Computed values

| formula | space group | functional | result |
|---|---|---|---|
| CsFeSe₂O₇ | #155 | r2SCAN+U | E_hull 0.0 meV/atom; crystallographic density Dx 4.03 g cm⁻³ |
| TlIn2PuI6 | R3 | r2SCAN+rVV10 | computed minimum direct energy gap 0.87 eV; computed band gap with SOC 0.82 eV |
| RuAcSiH | #129 | r²SCAN | Bader volume averaged over Ac sites 24.8 Å^3; Bader volume averaged over Ru sites 19.9 Å^3; Bader volume averaged over Si sites 18.8 Å^3; Bader volume averaged over H sites 10.4 Å^3 |
| SnZn₂La₃ | #164 | r²SCAN | plasma energy ħω_p 2.56 eV; RMS Fermi velocity 2.81 ×10⁵ m/s; ρ0λ product 24.8 ×10⁻¹⁶ Ω m²; minimum plasma energy ħω_p 2.24 eV; maximum Drude plasma frequency 2.71 eV; figure of merit ρλ along the optimal transport axis 22.1 ×10⁻¹⁶ Ω m² |